Crystal & Space group & System & Functional & Remark & Result & experimental value \\
\hline
tetragonal LiPt₃CdZn₃ & P4̄m2 & - & r2SCAN+SOC & - & density of states within about 0.4 eV of the Fermi level 0.317 states/eV per atom & - \\
cubic TaB & Fm3̄m & - & DFT (PBE) & - & energy of formation -0.66 eV/atom & - \\
W3MoO12 & P4mm & V substituting for W (site 3 of 3), 1 in 6 & DFT (PBEsol) & doubtful: the moment doesn't fit the electron count, so bands are partly filled on this k-mesh & net spin moment of the cell 0.553 μB; largest spin moment on one atom 0.073 μB & - \\
monoclinic Mg₂ZnCdSn₄O₁₂ & Pm & - & DFT (r2SCAN) & doubtful: it includes the strain energy of another functional's geometry & energy of formation -2.01 eV/atom & - \\
rock-salt MgO & - & - & DFT (LDA) & - & energy of formation -3.13 eV/atom & formation enthalpy -601.7 kJ/mol (NaCl type, 298 K) \\
orthorhombic TaAl(010) surface & Cmmm & 6.3 Å thin film & DFT (PBEsol) & doubtful: it includes the strain energy of another functional's geometry & surface energy 2.24 J/m2 & - \\
rhombohedral GaAlO₃ & R3c & Sn incorporated on the Ga sublattice, 1 of 8 replaced & DFT (PBEsol) & - & lattice constant a 4.945 Å; lattice constant c 13.25 Å; mean distance from the doped site to its 6 nearest neighbours 2.173 Å; change in volume per atom 2.588 % & - \\
rhombohedral GeSi₃ & R3m & P incorporated on the Si sublattice (next to 3 Ge and 1 Si), +4.5% equibiaxial strain in (0001) ∥ cubic {111}, replacing 1 in every 21 & DFT (PBE) & - & computed gap between filled and empty levels 0.000 eV & - \\